Simulation summary

## amorphous InGaZnO4 of low density (5.24 g/cm³), 96 O atoms, defect-free, quenched sample 6
LAK on r2SCAN geometries results
remark: such values missed their lab check; a learned potential made the glass
average absolute nuclear quadrupole coupling constant C_Q of ¹⁷O across all sites: 3.66 MHz
mean absolute ¹⁷O quadrupolar coupling constant C_Q over the 61 sites coordinated by 3 metal atoms: 4.34 MHz
mean absolute ¹⁷O quadrupolar coupling constant C_Q over the 35 sites coordinated by 4 metal atoms: 2.48 MHz

## In-Ga-Zn oxide (amorphous, 10:1:1 metal atomic ratio), defect-free
HSE06 on r2SCAN geometries results
remark: such values missed their lab check; a learned potential made the glass
¹⁷O NMR quadrupolar coupling C_Q (mean absolute value, averaged over 4 melt-quench models): 3.21 MHz
¹⁷O ⟨abs(C_Q)⟩ (min over 4 quenched cells): 3.09 MHz
upper end of the range of mean ¹⁷O C_Q magnitudes across 4 quenched samples: 3.32 MHz
scatter (1σ) of the mean size of the quadrupole coupling C_Q of ¹⁷O (over 4 quenched samples): 0.09 MHz
mean size of the quadrupole coupling C_Q of ⁶⁷Zn (mean over 4 quenched samples): 21.7 MHz
mean size of the quadrupole coupling C_Q of ⁶⁷Zn (lowest of 4 quenched samples): 16.3 MHz